{"compound": "AgPd3Al3", "space_group": "Imm2", "method": "PET-OMAD-S (machine-learned potential)", "formation energy [eV per atom]": -0.63}
{"compound": "B2 IrAl", "system": "+1.5% biaxial strain in the (110) plane", "method": "r2SCAN+rVV10", "remark": "doubtful", "mean Fermi velocity [10⁵ m/s]": 3.620}
{"compound": "Li2H6SO3", "space_group": "Amm2", "method": "r²SCAN", "hole mass (harmonic mean over directions) [m_e]": 1.248}
{"compound": "MgCd2Se2Te", "space_group": "Imm2", "method": "HSE06", "formation energy [eV per atom]": -0.88}
{"compound": "BaSr3Ni4Si4", "space_group": "I4mm", "system": "at 3 GPa", "method": "PET-MAD-S 1.6 (machine-learned potential)", "volume [Å³ per atom]": 20.6}
{"compound": "CaNiGa6", "space_group": "P4/mmm", "system": "on the lattice of CaAuGa6", "method": "HSE06", "density of states within about 0.2 eV of the Fermi level [states/eV per atom]": 0.298}
{"compound": "CrPt2Ni", "space_group": "P4/mmm", "method": "r2SCAN+rVV10", "net magnetic moment [μB per atom]": 0.95}
{"compound": "SrMg2Sb2O8", "space_group": "R-3", "method": "PBEsol+D3(BJ)", "hole mass (harmonic mean over directions) [m_e]": 2.574}